DFT results

| Formula | Space group | Case | Method | Result |
|---|---|---|---|---|
| Y2PdZn16 | R3m | (0001) facet | RPBE | carbon adsorption energy calculated with the RPBE functional 2.30 eV |
| CaHoGaO4 | Pnma | - | r²SCAN | volume 13.9 Å3/atom |